| formula | case | method | Bader atomic charge q(W) in the electronic ground state [e] | QTAIM charge of W in the presence of the core hole, including the hole's charge [e] |
|---|---|---|---|---|
| bare W(110) | surface W atom (bonded to 10 W, and to C and O of the adsorbate; 0.1 Å above the adsorbate-free surface's top heavy atom) beside intact adsorbed acetone, coverage 0.88 per nm² | r2SCAN on r2SCAN+rVV10 geometries | 0.34 | -0.24 |